First-principles data

BiRb6AsS8 (space group P-43m, #215) by DFT (r2SCAN) (remark: doubtful: the cell and its end members may not have kept one structure) -> enthalpy of mixing ΔH_mix from the I-43m end members Rb3BiS4 and Rb3AsS4 2.447 meV/atom